Computed values

the reaction Si3H8* → SiH3SiH2SiH2* + H* on Co/Si-terminated CoSi(100) precovered with 3.2 Me-amd per nm², 1.56 nm² cell, Me-amd: N,N'-dimethylacetamidinate / optB88-vdW//rev-vdW-DF2 (remark: the same calculation in rev-vdW-DF2 missed its lab check on clean surfaces' barriers; the layer has a lower arrangement that the search missed; the clean surface's cell may differ in width; the clean surface's value is doubtful) / ETS(covered) − ETS(clean), both relative to the gas phase 2.61 eV
SiH₂N(CH₃)₂–H bond-breaking step SiH₃N(CH₃)₂* → SiH₂N(CH₃)₂* + H* on Si-terminated t-MoSi₂(112) with 4.0 N(CH₃)₂ nm⁻² preadsorbed, surface cell area 1.24 nm² / r2SCAN+rVV10//rev-vdW-DF2 (remark: the same calculation in rev-vdW-DF2 missed its lab check on clean surfaces' barriers; the surface itself rearranges; it binds differently on the clean surface) / ETS(covered) − ETS(clean), both relative to the gas phase 1.62 eV